Computed values

Within r²SCAN, NbIrSr2O6 (space group P2_1/m) is found to have a mean Bader effective charge QB of Sr of 1.63 e, a mean Bader effective charge QB of Ir of 1.51 e, a mean Bader effective charge QB of Nb of 2.76 e and a mean Bader effective charge QB of O of -1.26 e.
Ga2PtNiSr (space group P4/nmm) was studied in r²SCAN, where its mean Bader effective charge QB of Sr equals 1.41 e, its mean Bader effective charge QB of Ni equals -0.48 e, its mean Bader effective charge QB of Pt equals -1.43 e and its mean Bader effective charge QB of Ga equals 0.25 e.
Rh2MoMg (space group P4/mmm) was studied in r²SCAN, where its mean Bader effective charge QB of Mg equals 1.57 e, its mean Bader effective charge QB of Mo equals 0.80 e and its mean Bader effective charge QB of Rh equals -1.19 e.
Within r²SCAN, InAu2Ti2 (space group P4/mbm) is found to have a mean Bader effective charge QB of Ti of 1.45 e, a mean Bader effective charge QB of Au of -1.46 e and a mean Bader effective charge QB of In of 0.02 e.